crystal & space group & method & formation enthalpy [eV atom⁻¹] \\
\hline
ZrTeS$_{4}$ & P2/m & DFT-LDA & -0.87 \\